Computed values

[PBE] Cs2F6FeTl (110) in Fm-3m, 6.6 Å thick layer: net magnetic moment μ = 0.5 μB per atom